## Hf diffusion along the (11-22)[1-100] symmetric tilt grain boundary in hcp Ru
GGA-PBEsol results
remark: the same calculation in r2SCAN missed its lab check
solute segregation energy from the preferred site in bulk ruthenium (negative for binding): -0.57 eV

## diffusion of Co along the Ru(0001)–TiN(111) coincidence boundary, TiN being N-terminated, surface cell ratio 16:13, misorientation 13.9°, ε1 = 0.3% and ε2 = 0.3% in TiN
RPBE results
remark: the same calculation in r2SCAN missed its lab check; an idealized interface
solute segregation energy from the preferred site in bulk ruthenium (negative for binding): -0.32 eV